Computed values

formula & case & functional & remark & result \\
\hline
GeS2 (amorphous) & reaction Ge-S + H2O → Ge-OH + H-S of one molecule with one Ge-S bond, with the unreacted molecule near a typical 2.23 Å bond between the Ge to be attacked (4 S neighbors) and the leaving S (2 Ge neighbors, bond angle 109°) & r2SCAN+rVV10 & a learned potential made the glass; other bonds change too & net Bader charge of the germanium atom under attack 1.39 e; Bader charge of the leaving sulfur -0.70 e; QTAIM charge of the molecule's O atom -1.28 e; net Bader charge on the transferring H 0.63 e \\
GeO2 (amorphous) & reaction Ge-O + H2 → Ge-H + H-O of one molecule with one Ge-O bond, with the unreacted molecule near a typical 1.76 Å bond between the Ge to be attacked (4 O neighbors) and the leaving O (2 Ge neighbors, bond angle 126°) & r2SCAN+rVV10 & a learned potential made the glass & net Bader charge of the germanium atom under attack 2.48 e; Bader charge of the leaving oxygen -1.26 e; QTAIM charge of the molecule's attacking H atom 0.00 e; net Bader charge on the transferring H 0.00 e \\